Relaxed structures from a DFT study of an ordered monolayer of the alkene C12H7F17 (C-H* + R-CH=CH2 → C-CH2CH2R*, R = 1H,1H,2H,2H-perfluorodecyl) on diamond(111), with one H on each top C atom

They can include metastable forms, forms that only their symmetry keeps from distorting, and reference structures, such as a clean host or a free molecule. Many lattices were held, and may come from another functional. Learned potentials proposed many of the starting structures, and made any amorphous part.

A slab (84 C, 34 F and 34 H atoms), relaxed in rev-vdW-DF2 with the first 30 atoms held:
152
Lattice="1.2577 10.892 0 -5.0308 0 0 0 0 42" pbc="T T F"
H -3.773 0.726 1
H -1.258 0.726 1
H -2.515 2.905 1
H 0 2.905 1
H -3.773 5.083 1
H -1.258 5.083 1
H -2.515 7.261 1
H 0 7.261 1
H -3.773 9.44 1
H -1.258 9.44 1
C -3.773 0.726 2.101
C -1.258 0.726 2.101
C -2.515 2.905 2.101
C 0 2.905 2.101
C -3.773 5.083 2.101
C -1.258 5.083 2.101
C -2.515 7.261 2.101
C 0 7.261 2.101
C -3.773 9.44 2.101
C -1.258 9.44 2.101
C -2.515 0 2.615
C 0 0 2.615
C -3.773 2.178 2.615
C -1.258 2.178 2.615
C -2.515 4.357 2.615
C 0 4.357 2.615
C -3.773 6.535 2.615
C -1.258 6.535 2.615
C -2.515 8.714 2.615
C 0 8.714 2.615
C -2.514 0 4.162
C -0.001 0.001 4.163
C -3.773 2.179 4.172
C -1.258 2.178 4.159
C -2.516 4.358 4.16
C 0.002 4.357 4.162
C -3.775 6.533 4.159
C -1.258 6.532 4.162
C -2.516 8.714 4.152
C 0.001 8.716 4.155
C -2.509 1.448 4.681
C -0.008 1.45 4.682
C -3.77 3.638 4.683
C -1.257 3.631 4.669
C -2.523 5.807 4.679
C 0.004 5.805 4.683
C -3.775 7.987 4.663
C -1.255 7.988 4.656
C -2.516 10.165 4.672
C 0.001 10.171 4.683
C -2.514 1.447 6.235
C -0.009 1.452 6.237
C -3.767 3.639 6.24
C -1.257 3.632 6.212
C -2.521 5.813 6.237
C 0 5.809 6.245
C -3.773 7.985 6.204
C -1.256 7.989 6.185
C -2.516 10.163 6.221
C 0 10.164 6.248
C -3.778 0.73 6.705
C -2.508 2.899 6.707
C 0.004 2.912 6.704
C -1.267 5.083 6.706
C -2.505 7.275 6.684
C -0.007 7.269 6.699
C -3.769 9.424 6.705
C -1.259 9.425 6.699
C -1.271 0.723 6.804
C -3.769 5.096 6.803
H -3.783 0.753 7.798
H -2.479 2.876 7.812
H 0.008 2.934 7.806
H -1.304 5.068 7.808
H -2.459 7.34 7.777
H -0.042 7.31 7.809
H -3.744 9.361 7.814
H -1.265 9.355 7.805
C -1.164 0.725 8.391
C -3.822 5.019 8.39
H -0.375 0.002 8.635
H -0.735 1.689 8.701
H -3.363 4.069 8.707
H 0.153 4.9 8.676
H -1.714 10.538 9.101
H -3.63 7.078 9.171
C -2.282 0.435 9.429
C -3.27 6.058 9.381
H -2.165 6.104 9.351
H -2.905 1.331 9.608
H 0.326 10.05 10.523
C -3.706 5.735 10.813
C -0.421 10.83 10.756
H 0.226 5.84 10.88
H -0.473 1.765 11.082
H -3.477 4.69 11.075
H -2.603 7.57 11.285
H -1.198 10.318 11.347
C -0.994 0.981 11.658
C -3.011 6.686 11.806
F -2.823 2.516 11.913
H -0.234 0.486 12.283
H -2.166 6.191 12.309
F 0.083 7.988 12.277
C -1.966 1.662 12.607
C -3.959 7.2 12.863
F -0.656 3.567 13.097
F -2.769 0.73 13.226
F -2.693 9.143 13.292
F 0.425 6.155 13.478
C -1.253 2.499 13.721
C -3.242 8.064 13.945
F -0.279 1.704 14.262
F -3.103 3.848 14.369
F -2.229 7.301 14.459
F -0.034 9.435 14.609
C -2.143 3.032 14.902
C 0.914 8.596 15.129
F -0.79 4.921 15.428
F -2.737 1.967 15.507
F 0.301 7.532 15.716
F -2.694 10.432 15.65
C -1.361 3.831 16.01
C -3.316 9.37 16.237
F -0.38 3.019 16.507
F -3.204 5.163 16.735
F -2.375 8.524 16.752
F -0.105 10.753 16.931
C -2.239 4.325 17.22
C 0.837 9.898 17.43
F -2.831 3.246 17.803
F -0.85 6.188 17.774
F -4.065 0.863 17.974
F 0.217 8.832 18.01
C -1.435 5.092 18.334
C -3.387 10.66 18.541
F -0.463 4.263 18.819
F -2.411 9.833 19.023
F -3.262 6.43 19.103
F -1.454 1.085 19.321
C -2.294 5.576 19.551
C -0.47 0.247 19.763
F -2.883 4.5 20.146
F -0.914 7.445 20.193
F -4.124 2.127 20.371
F 0.219 10.058 20.369
C -1.502 6.329 20.671
C -4.707 1.018 20.869
F -0.559 5.533 21.222
F -3.758 0.233 21.426
F -2.382 6.686 21.637
F -0.552 1.386 21.833

A slab (84 C, 34 F and 34 H atoms), relaxed in rev-vdW-DF2 with the first 30 atoms held:
152
Lattice="1.2577 10.892 0 -5.0308 0 0 0 0 42" pbc="T T F"
H -3.773 0.726 1
H -1.258 0.726 1
H -2.515 2.905 1
H 0 2.905 1
H -3.773 5.083 1
H -1.258 5.083 1
H -2.515 7.261 1
H 0 7.261 1
H -3.773 9.44 1
H -1.258 9.44 1
C -3.773 0.726 2.101
C -1.258 0.726 2.101
C -2.515 2.905 2.101
C 0 2.905 2.101
C -3.773 5.083 2.101
C -1.258 5.083 2.101
C -2.515 7.261 2.101
C 0 7.261 2.101
C -3.773 9.44 2.101
C -1.258 9.44 2.101
C -2.515 0 2.615
C 0 0 2.615
C -3.773 2.178 2.615
C -1.258 2.178 2.615
C -2.515 4.357 2.615
C 0 4.357 2.615
C -3.773 6.535 2.615
C -1.258 6.535 2.615
C -2.515 8.714 2.615
C 0 8.714 2.615
C -2.515 0 4.162
C -0.002 0 4.161
C -3.774 2.178 4.171
C -1.259 2.178 4.159
C -2.516 4.358 4.161
C 0.001 4.358 4.163
C -3.773 6.533 4.159
C -1.257 6.532 4.163
C -2.515 8.714 4.151
C 0.001 8.716 4.156
C -2.511 1.449 4.68
C -0.01 1.448 4.678
C -3.772 3.639 4.683
C -1.259 3.632 4.673
C -2.52 5.806 4.682
C 0.006 5.807 4.682
C -3.772 7.986 4.664
C -1.256 7.988 4.657
C -2.516 10.165 4.671
C 0.001 10.171 4.682
C -2.516 1.447 6.233
C -0.011 1.448 6.228
C -3.772 3.638 6.241
C -1.258 3.632 6.22
C -2.517 5.812 6.245
C 0.003 5.814 6.241
C -3.771 7.986 6.205
C -1.256 7.99 6.187
C -2.516 10.163 6.22
C -0.001 10.164 6.247
C -3.781 0.729 6.701
C -2.514 2.898 6.712
C 0 2.903 6.695
C -1.254 5.088 6.716
C -2.504 7.273 6.69
C -0.006 7.274 6.695
C -3.768 9.425 6.705
C -1.259 9.425 6.699
C -1.273 0.722 6.8
C -3.778 5.102 6.802
H -3.79 0.754 7.794
H -2.502 2.866 7.818
H -0.001 2.896 7.793
H -1.237 5.096 7.824
H -2.459 7.322 7.791
H -0.036 7.322 7.8
H -3.744 9.361 7.813
H -1.266 9.357 7.804
C -1.167 0.724 8.387
C -3.753 4.988 8.382
H -2.808 4.484 8.617
H 0.875 10.889 8.633
H -0.736 1.686 8.7
H -4.517 4.253 8.678
H -1.719 10.541 9.097
H -3.267 6.983 9.257
C -2.29 0.442 9.421
C -3.866 6.086 9.471
H -2.915 1.339 9.59
H 0.124 6.436 9.592
H 0.325 10.076 10.525
H -2.517 4.804 10.562
C -3.36 5.479 10.794
C -0.431 10.847 10.752
H -0.498 1.792 11.073
H -4.128 4.834 11.256
H -1.206 10.33 11.341
H -2.195 7.247 11.351
C -1.017 1.008 11.652
C -2.81 6.466 11.831
F -2.87 2.518 11.892
F 0.35 7.973 11.929
H -0.257 0.523 12.283
H -2.15 5.924 12.524
C -1.999 1.686 12.591
C -3.853 7.149 12.685
F -0.693 3.601 13.051
F -2.785 0.749 13.225
F -2.596 9.087 13.158
F 0.354 6.217 13.277
C -1.295 2.545 13.693
C -3.19 8.026 13.8
F -0.324 1.763 14.255
F -3.133 3.928 14.302
F -2.212 7.266 14.383
F -0.018 9.388 14.378
C -2.187 3.106 14.856
C 0.931 8.581 14.946
F -0.806 4.98 15.362
F -2.737 10.468 15.446
F -2.804 2.06 15.47
F 0.324 7.528 15.558
C -1.403 3.911 15.958
C -3.33 9.4 16.048
F -0.443 3.091 16.479
F -3.239 5.275 16.642
F -2.367 8.594 16.586
F -0.151 10.75 16.715
C -2.288 4.437 17.15
C 0.806 9.924 17.232
F -2.897 3.373 17.743
F -0.9 6.303 17.685
F -4.091 0.899 17.754
F 0.208 8.857 17.829
C -1.487 5.215 18.257
C -3.434 10.716 18.337
F -0.518 4.39 18.756
F -2.476 9.894 18.863
F -1.487 1.199 19.042
F -3.321 6.557 19.005
C -0.536 0.346 19.527
C -2.351 5.712 19.466
F -4.148 2.197 20.134
F -2.936 4.643 20.076
F -0.974 7.592 20.083
F 0.111 10.184 20.139
C -4.784 1.121 20.639
C -1.563 6.485 20.577
F -0.621 5.698 21.142
F -3.882 0.322 21.25
F -2.445 6.857 21.534
F -0.649 1.544 21.562

A slab (84 C, 34 F and 34 H atoms), relaxed in rev-vdW-DF2 with the first 30 atoms held:
152
Lattice="1.2577 10.892 0 -5.0308 0 0 0 0 42" pbc="T T F"
H -3.773 0.726 1
H -1.258 0.726 1
H -2.515 2.905 1
H 0 2.905 1
H -3.773 5.083 1
H -1.258 5.083 1
H -2.515 7.261 1
H 0 7.261 1
H -3.773 9.44 1
H -1.258 9.44 1
C -3.773 0.726 2.101
C -1.258 0.726 2.101
C -2.515 2.905 2.101
C 0 2.905 2.101
C -3.773 5.083 2.101
C -1.258 5.083 2.101
C -2.515 7.261 2.101
C 0 7.261 2.101
C -3.773 9.44 2.101
C -1.258 9.44 2.101
C -2.515 0 2.615
C 0 0 2.615
C -3.773 2.178 2.615
C -1.258 2.178 2.615
C -2.515 4.357 2.615
C 0 4.357 2.615
C -3.773 6.535 2.615
C -1.258 6.535 2.615
C -2.515 8.714 2.615
C 0 8.714 2.615
C -2.515 0 4.162
C -0.001 0.001 4.162
C -3.774 2.179 4.171
C -1.259 2.178 4.158
C -2.516 4.358 4.16
C 0.002 4.358 4.161
C -3.773 6.533 4.159
C -1.257 6.532 4.164
C -2.515 8.714 4.151
C 0 8.715 4.157
C -2.51 1.449 4.68
C -0.009 1.451 4.681
C -3.771 3.638 4.682
C -1.257 3.63 4.667
C -2.521 5.806 4.682
C 0.006 5.806 4.683
C -3.772 7.987 4.661
C -1.258 7.987 4.661
C -2.516 10.165 4.671
C 0 10.171 4.683
C -2.516 1.448 6.233
C -0.011 1.452 6.236
C -3.77 3.637 6.238
C -1.256 3.631 6.207
C -2.521 5.808 6.243
C 0.002 5.811 6.247
C -3.77 7.986 6.198
C -1.258 7.987 6.196
C -2.516 10.163 6.22
C -0.001 10.164 6.246
C -3.781 0.731 6.702
C -2.51 2.9 6.705
C 0.002 2.912 6.702
C -1.257 5.078 6.707
C -2.512 7.269 6.698
C 0 7.277 6.693
C -3.768 9.424 6.702
C -1.26 9.426 6.701
C -1.273 0.723 6.8
C -3.783 5.088 6.805
H -3.792 0.754 7.793
H -2.479 2.88 7.81
H 0.004 2.952 7.808
H -1.243 5.035 7.806
H -2.504 7.322 7.811
H 0.004 7.352 7.795
H -3.745 9.356 7.81
H -1.265 9.361 7.806
C -1.176 0.721 8.384
C -3.677 5.054 8.396
H -2.744 5.579 8.637
H 0.855 10.876 8.637
H -0.736 1.678 8.701
H -3.469 4.018 8.701
H -0.364 6.322 9.116
H -1.731 10.533 9.073
C -2.318 0.448 9.395
H -2.956 1.34 9.533
C 0.353 5.57 9.472
H -0.26 4.736 9.865
H -3.216 6.983 10.173
C -3.857 6.195 10.611
H 0.303 10.144 10.564
C -1.748 -0.001 10.748
H -3.177 5.435 11.035
H -0.586 1.852 11.066
H -0.403 7.529 11.328
H -1.268 10.363 11.321
C -1.147 1.094 11.641
F -2.95 2.693 11.693
C 0.333 6.812 11.732
F -3.168 8.617 12.074
H -0.435 0.639 12.344
H -0.226 6.042 12.288
C -2.194 1.817 12.471
C -3.815 7.561 12.714
F -3.087 0.919 13.013
F -0.962 3.74 13.076
F -2.824 6.73 13.199
F -0.506 9.018 13.417
C -1.568 2.644 13.644
C 0.431 8.148 13.926
F -0.608 1.865 14.23
F -3.507 3.898 14.218
F -0.218 7.105 14.517
F -3.209 10.003 14.451
C -2.536 3.117 14.782
C -3.78 8.905 15.027
F -3.103 2.012 15.341
F -1.277 5.037 15.404
F -2.798 8.073 15.482
F -0.605 10.187 15.809
C -1.844 3.922 15.939
C 0.395 9.372 16.264
F -0.87 3.127 16.475
F -3.755 5.195 16.585
F -4.557 0.378 16.811
F -0.151 8.268 16.844
C -2.801 4.367 17.105
C -3.835 10.15 17.37
F -3.395 3.258 17.625
F -1.518 6.257 17.779
F -2.829 9.34 17.817
F -1.919 0.528 18.175
C -2.082 5.122 18.279
C 0.331 10.586 18.61
F -1.104 4.311 18.782
F -4.01 6.34 19.005
F -4.581 1.556 19.207
F -0.226 9.476 19.173
C -3.011 5.533 19.471
C -0.13 0.441 19.731
F -3.555 4.413 20.028
F -1.816 7.498 20.185
F -2.931 10.504 20.217
F -1.938 1.788 20.582
C -2.301 6.318 20.625
C -0.982 0.911 20.958
F -1.292 5.598 21.161
F -3.218 6.563 21.59
F -0.303 10.757 21.585
F -0.15 1.53 21.829

A slab (60 C and 20 H atoms), relaxed in rev-vdW-DF2 with the first 30 atoms held:
80
Lattice="1.2577 10.892 0 -5.0308 0 0 0 0 42" pbc="T T F"
H -3.773 0.726 1
H -1.258 0.726 1
H -2.515 2.905 1
H 0 2.905 1
H -3.773 5.083 1
H -1.258 5.083 1
H -2.515 7.261 1
H 0 7.261 1
H -3.773 9.44 1
H -1.258 9.44 1
C -3.773 0.726 2.101
C -1.258 0.726 2.101
C -2.515 2.905 2.101
C 0 2.905 2.101
C -3.773 5.083 2.101
C -1.258 5.083 2.101
C -2.515 7.261 2.101
C 0 7.261 2.101
C -3.773 9.44 2.101
C -1.258 9.44 2.101
C -2.515 0 2.615
C 0 0 2.615
C -3.773 2.178 2.615
C -1.258 2.178 2.615
C -2.515 4.357 2.615
C 0 4.357 2.615
C -3.773 6.535 2.615
C -1.258 6.535 2.615
C -2.515 8.714 2.615
C 0 8.714 2.615
C -2.516 0 4.161
C 0 0 4.161
C -3.773 2.178 4.161
C -1.258 2.178 4.161
C -2.515 4.357 4.161
C 0 4.357 4.161
C -3.773 6.535 4.161
C -1.258 6.535 4.161
C -2.516 8.714 4.161
C 0 8.714 4.161
C -2.515 1.452 4.675
C 0 1.452 4.675
C -3.773 3.631 4.675
C -1.257 3.631 4.675
C -2.515 5.809 4.675
C 0 5.809 4.675
C -3.773 7.988 4.675
C -1.258 7.987 4.675
C -2.516 10.166 4.675
C 0 10.166 4.675
C -2.515 1.452 6.227
C 0 1.452 6.228
C -3.773 3.631 6.227
C -1.257 3.631 6.227
C -2.515 5.809 6.227
C 0 5.809 6.227
C -3.773 7.987 6.228
C -1.258 7.987 6.228
C -2.516 10.166 6.228
C 0 10.166 6.228
C -3.773 0.726 6.716
C -1.257 0.726 6.717
C -2.515 2.905 6.716
C 0 2.905 6.716
C -3.773 5.083 6.717
C -1.257 5.083 6.716
C -2.516 7.261 6.717
C 0 7.261 6.717
C -3.773 9.44 6.717
C -1.258 9.44 6.717
H -3.772 0.726 7.831
H -1.257 0.726 7.831
H -2.515 2.905 7.831
H 0 2.905 7.831
H -3.773 5.083 7.831
H -1.258 5.083 7.831
H -2.515 7.261 7.831
H 0 7.261 7.831
H -3.774 9.44 7.831
H -1.258 9.44 7.831

A slab (48 C, 17 F and 19 H atoms), relaxed in rev-vdW-DF2 with the first 18 atoms held:
84
Lattice="-1.2577 6.5352 0 -5.0308 0 0 0 0 42" pbc="T T F"
H -3.773 0.726 1
H -1.258 0.726 1
H -5.031 2.905 1
H -2.515 2.905 1
H -3.773 5.083 1
H -1.258 5.083 1
C -3.773 0.726 2.101
C -1.258 0.726 2.101
C -5.031 2.905 2.101
C -2.515 2.905 2.101
C -3.773 5.083 2.101
C -1.258 5.083 2.101
C -2.515 0 2.615
C 0 0 2.615
C -3.773 2.178 2.615
C -1.258 2.178 2.615
C -5.031 4.357 2.615
C -2.515 4.357 2.615
C -2.514 0.001 4.164
C -0.001 0.001 4.164
C -3.773 2.175 4.165
C -1.258 2.177 4.159
C -5.032 4.357 4.153
C -2.516 4.359 4.159
C -5.037 1.45 4.683
C -2.508 1.45 4.684
C -3.775 3.631 4.662
C -1.258 3.63 4.664
C -5.031 5.808 4.673
C -2.516 5.815 4.686
C -5.032 1.452 6.242
C -2.507 1.453 6.246
C -3.777 3.632 6.197
C -1.258 3.629 6.203
C -5.031 5.806 6.221
C -2.514 5.809 6.252
C -3.771 0.728 6.708
C -5.029 2.912 6.7
C -2.523 2.919 6.695
C -3.778 5.071 6.708
C -1.255 5.068 6.705
C -1.242 0.725 6.809
H -3.781 0.731 7.802
H -5.02 2.958 7.81
H -2.552 2.993 7.802
H -3.8 5.008 7.817
H -1.246 5.007 7.809
C -1.353 0.752 8.396
H -2.223 0.129 8.631
H -1.676 1.764 8.678
H -5.897 6.101 9.143
H -3.967 2.069 9.321
C -0.298 0.354 9.471
C -4.489 1.483 10.094
H -2.124 6.427 10.299
H -1.067 2.955 10.405
F -3.946 4.36 10.648
H -3.707 1.02 10.718
C -5.313 2.428 10.975
C -4.435 3.485 11.614
H -0.783 1.862 11.777
F -1.164 4.995 12.073
F -3.331 2.906 12.213
F -3.767 6.253 12.622
C -5.174 4.326 12.702
C -4.324 5.368 13.509
F -0.681 3.442 13.597
F -4.825 0.393 13.91
F -3.328 4.698 14.155
F -2.424 1.538 14.625
C -5.141 6.191 14.577
F -5.765 5.315 15.412
C -3.024 0.639 15.456
F -4.842 2.123 15.923
F -3.322 6.453 16.109
C -3.843 1.43 16.544
F -2.448 3.375 16.539
F -4.391 0.531 17.412
C -3 2.455 17.379
F -4.78 3.995 17.902
F -2.005 1.785 18.032
C -3.798 3.256 18.464
F -2.932 4.092 19.083
F -4.337 2.431 19.387

A slab (48 C, 17 F and 19 H atoms), relaxed in rev-vdW-DF2 with the first 18 atoms held:
84
Lattice="-1.2577 6.5352 0 -5.0308 0 0 0 0 42" pbc="T T F"
H -3.773 0.726 1
H -1.258 0.726 1
H -5.031 2.905 1
H -2.515 2.905 1
H -3.773 5.083 1
H -1.258 5.083 1
C -3.773 0.726 2.101
C -1.258 0.726 2.101
C -5.031 2.905 2.101
C -2.515 2.905 2.101
C -3.773 5.083 2.101
C -1.258 5.083 2.101
C -2.515 0 2.615
C 0 0 2.615
C -3.773 2.178 2.615
C -1.258 2.178 2.615
C -5.031 4.357 2.615
C -2.515 4.357 2.615
C -2.514 0.001 4.164
C -0.001 0.001 4.164
C -3.773 2.175 4.165
C -1.257 2.177 4.159
C -5.032 4.357 4.153
C -2.516 4.359 4.159
C -5.037 1.45 4.683
C -2.507 1.45 4.684
C -3.775 3.631 4.662
C -1.258 3.63 4.664
C -5.031 5.808 4.673
C -2.516 5.815 4.686
C -5.031 1.452 6.242
C -2.507 1.452 6.246
C -3.777 3.632 6.197
C -1.258 3.629 6.203
C -5.031 5.806 6.221
C -2.514 5.809 6.252
C -3.771 0.727 6.708
C -5.029 2.912 6.701
C -2.523 2.919 6.695
C -3.778 5.071 6.708
C -1.255 5.068 6.705
C -1.241 0.725 6.809
H -3.78 0.728 7.801
H -5.02 2.958 7.81
H -2.551 2.994 7.802
H -3.8 5.008 7.817
H -1.246 5.007 7.809
C -1.35 0.753 8.395
H -2.217 0.126 8.633
H -1.676 1.763 8.678
H -5.901 6.095 9.142
H -3.936 2.054 9.296
C -0.291 0.359 9.467
C -4.467 1.483 10.074
H -2.117 6.446 10.302
H -1.013 2.994 10.368
F -3.847 4.341 10.622
H -3.692 1.015 10.703
C -5.274 2.451 10.945
C -4.374 3.487 11.586
H -0.763 1.9 11.747
F -1.073 5.042 12.019
F -3.295 2.88 12.204
F -3.704 6.279 12.566
C -5.103 4.353 12.66
C -4.238 5.388 13.46
F -5.669 3.487 13.552
F -4.747 0.397 13.933
F -3.225 4.723 14.086
F -2.269 1.513 14.568
C -5.032 6.195 14.554
C -2.896 0.643 15.411
F -5.617 5.3 15.398
F -4.463 2.395 15.768
F -3.216 6.451 16.083
C -3.71 1.491 16.458
F -1.886 2.995 16.817
F -4.535 0.669 17.168
C -2.828 2.271 17.489
F -4.169 4.266 17.695
F -2.209 1.376 18.311
C -3.606 3.27 18.409
F -4.57 2.632 19.109
F -2.724 3.812 19.28

A slab (48 C, 17 F and 19 H atoms), relaxed in rev-vdW-DF2 with the first 18 atoms held:
84
Lattice="-1.2577 6.5352 0 -5.0308 0 0 0 0 42" pbc="T T F"
H -3.773 0.726 1
H -1.258 0.726 1
H -5.031 2.905 1
H -2.515 2.905 1
H -3.773 5.083 1
H -1.258 5.083 1
C -3.773 0.726 2.101
C -1.258 0.726 2.101
C -5.031 2.905 2.101
C -2.515 2.905 2.101
C -3.773 5.083 2.101
C -1.258 5.083 2.101
C -2.515 0 2.615
C 0 0 2.615
C -3.773 2.178 2.615
C -1.258 2.178 2.615
C -5.031 4.357 2.615
C -2.515 4.357 2.615
C -5.031 0.002 4.159
C -2.515 0 4.152
C -3.775 2.179 4.163
C -1.257 2.18 4.163
C -5.032 4.355 4.16
C -2.516 4.354 4.167
C -5.031 1.459 4.684
C -2.515 1.451 4.669
C -3.781 3.628 4.684
C -1.253 3.628 4.686
C -5.03 5.808 4.663
C -2.515 5.809 4.665
C -2.514 1.449 6.213
C -5.031 1.454 6.249
C -3.782 3.63 6.244
C -5.029 5.808 6.2
C -2.515 5.811 6.205
C -1.258 3.631 6.251
C -3.766 0.713 6.699
C -1.26 0.718 6.706
C -2.521 2.901 6.708
C -3.77 5.092 6.702
C -1.258 5.097 6.701
C -5.044 2.906 6.811
H -3.73 0.648 7.806
H -1.272 0.681 7.816
H -2.524 2.878 7.803
H -3.763 5.15 7.812
H -1.252 5.165 7.806
C -4.939 2.883 8.408
H -4.594 1.879 8.695
H -4.087 3.527 8.663
H -1.67 4.047 9.133
H -2.347 1.54 9.277
C -0.987 3.255 9.467
C -1.835 2.119 10.062
H -5.465 3.709 10.309
H -0.241 0.633 10.376
F -3.663 5.776 10.601
H -2.626 2.576 10.68
C -1.026 1.162 10.944
C -1.916 0.108 11.572
H -0.527 1.72 11.754
F -1.414 5.134 12.041
F -3.019 0.69 12.169
F -3.848 3.868 12.549
C -2.444 5.796 12.661
C -3.3 4.745 13.45
F -0.662 0.139 13.568
F -1.554 3.171 13.847
F -4.301 5.407 14.095
F -3.96 2.037 14.542
C -2.493 3.911 14.515
C -3.363 2.928 15.383
F -1.866 4.776 15.359
F -1.555 1.435 15.854
F -4.324 3.65 16.033
F -3.972 0.199 16.451
C -2.555 2.129 16.472
C -3.407 1.105 17.298
F -2.008 3.021 17.348
F -2.903 6.073 17.797
F -4.393 1.778 17.961
C -2.613 0.284 18.37
F -4.742 5.99 18.99
F -2.056 1.095 19.295

A slab (36 C and 12 H atoms), relaxed in rev-vdW-DF2 with the first 18 atoms held:
48
Lattice="-1.2577 6.5352 0 -5.0308 0 0 0 0 42" pbc="T T F"
H -3.773 0.726 1
H -1.258 0.726 1
H -5.031 2.905 1
H -2.515 2.905 1
H -3.773 5.083 1
H -1.258 5.083 1
C -3.773 0.726 2.101
C -1.258 0.726 2.101
C -5.031 2.905 2.101
C -2.515 2.905 2.101
C -3.773 5.083 2.101
C -1.258 5.083 2.101
C -2.515 0 2.615
C 0 0 2.615
C -3.773 2.178 2.615
C -1.258 2.178 2.615
C -5.031 4.357 2.615
C -2.515 4.357 2.615
C -2.516 0 4.161
C 0 0 4.161
C -3.773 2.178 4.161
C -1.258 2.178 4.161
C -5.031 4.357 4.161
C -2.516 4.357 4.161
C -5.031 1.452 4.675
C -2.516 1.452 4.675
C -3.773 3.631 4.675
C -1.258 3.631 4.675
C -5.031 5.809 4.675
C -2.516 5.809 4.675
C -5.031 1.452 6.228
C -2.516 1.452 6.227
C -3.773 3.631 6.227
C -1.258 3.631 6.227
C -5.031 5.809 6.227
C -2.516 5.809 6.228
C -3.773 0.726 6.716
C -1.258 0.726 6.716
C -5.031 2.904 6.716
C -2.516 2.904 6.716
C -3.773 5.083 6.716
C -1.258 5.083 6.717
H -3.772 0.726 7.831
H -1.259 0.727 7.831
H -5.031 2.904 7.831
H -2.516 2.904 7.831
H -3.774 5.083 7.831
H -1.258 5.083 7.831

A slab (54 C, 17 F and 21 H atoms), relaxed in rev-vdW-DF2 with the first 21 atoms held:
92
Lattice="-5.0308 -4.3568 0 1.2577 -6.5352 0 0 0 42" pbc="T T F"
H -3.773 -7.987 1
H -1.258 -7.987 1
H -2.515 -5.809 1
H 0 -5.809 1
H -3.773 -3.631 1
H -1.258 -3.631 1
H 0 -1.452 1
C -3.773 -7.987 2.101
C -1.258 -7.987 2.101
C -2.515 -5.809 2.101
C 0 -5.809 2.101
C -3.773 -3.631 2.101
C -1.258 -3.631 2.101
C 0 -1.452 2.101
C -2.515 -8.714 2.615
C -3.773 -6.535 2.615
C -1.258 -6.535 2.615
C -2.515 -4.357 2.615
C 0 -4.357 2.615
C -1.258 -2.178 2.615
C 0 0 2.615
C -2.513 -8.713 4.163
C -3.771 -6.537 4.159
C -1.258 -6.537 4.165
C 1.255 -6.536 4.16
C -2.514 -4.354 4.16
C -0.001 -4.357 4.155
C -1.26 -2.177 4.163
C -3.773 -9.438 4.668
C -2.509 -7.265 4.686
C -0.006 -7.265 4.688
C -3.773 -5.083 4.661
C -1.257 -5.083 4.672
C -2.515 -2.899 4.687
C -0.002 -2.904 4.665
C -3.774 -9.438 6.209
C -3.773 -5.083 6.192
C -1.256 -5.083 6.22
C -0.001 -2.904 6.205
C -2.515 -7.263 6.252
C -0.001 -7.265 6.257
C -2.518 -2.905 6.255
C -3.786 -7.984 6.701
C -2.523 -5.798 6.704
C 0.007 -5.8 6.713
C -3.784 -3.643 6.698
C -1.251 -3.635 6.71
C 0.017 -1.455 6.697
C -1.266 -8 6.818
H -3.844 -7.97 7.805
H -2.566 -5.754 7.812
H 0.038 -5.749 7.82
H -3.827 -3.696 7.797
H -1.204 -3.655 7.818
H 0.102 -1.461 7.804
C -1.188 -7.914 8.404
H -1.302 -6.852 8.642
H -1.405 -1.589 8.693
H -3.092 -8.81 9.138
H -2.52 -4.137 9.22
C -2.059 -8.646 9.466
C -2.793 -3.442 10.029
H -2.149 -7.95 10.322
F -0.348 -5.203 10.326
H -0.768 -2.721 10.509
H -3.61 -3.928 10.586
C -1.598 -3.28 10.976
C -1.048 -4.633 11.383
F -2.07 -5.515 11.691
H -1.901 -2.726 11.879
F -4.008 -8.224 12.249
F 0.895 -6.729 12.176
C -0.088 -4.587 12.613
C 0.364 -5.975 13.191
F -0.732 -3.912 13.616
F -0.741 -6.614 13.67
F -2.45 -9.717 13.813
F -3.936 -5.882 14.061
C -3.597 -10.242 14.342
C -4.497 -5.084 15.016
F 0.964 -5.045 15.309
F -0.611 -1.315 15.471
F -2.347 -7.03 15.83
F -2.405 -4.262 15.852
C -3.506 -4.972 16.234
C -3.025 -6.353 16.8
F -4.114 -7.085 17.178
F -4.137 -4.299 17.242
F -0.944 -5.582 17.73
C -2.068 -6.267 18.035
F -1.722 -7.528 18.386
F -2.672 -5.677 19.088
